First-principles data

SnCa4Se5 (space group I4, #79) by DFT-r2SCAN -> energy of formation -1.93 eV/atom
Sn2RbCl5 (space group I4/mcm, #140), S substitutional on Cl (S_{Cl}) by the study of a defect (r2SCAN+rVV10, against HSE06's band edges, with one trapped carrier's self-interaction removed) -> defect's formation energy in mid-gap, under the growth that favours it 0.12 eV
silver thioarsenate (space group Pmn2_1, #31) by DFT-HSE06 -> calculated band gap 1.57 eV
NaBOTe (space group Cmc2_1, #36) by DFT-HSE06 -> calculated band gap 2.42 eV
RhNi3As3Te2 (space group R3m, #160) by DFT-r2SCAN -> density 7.67 g/cm³, cohesive energy 3.92 eV/atom, states at Fermi level 0.547 per eV per atom
yttrium oxybromide (space group Pmmn, #59) by rev-vdW-DF2 -> net moment 0.00 μB/atom
(110)-oriented InY3N surface (space group Pm-3m, #221) by DFT-PBE -> surface energy 1.38 J/m2
TmNi4Au (space group F-43m), (111) surface by RPBE (remark: on the Ni side of (111), nearest to Ni) -> barrier to splitting adsorbed CO in RPBE 2.47 eV, barrier to splitting gaseous CO in RPBE 0.66 eV, energy of CO's fragments side by side in RPBE 0.14 eV, transition-state energy for splitting CO in RPBE 0.66 eV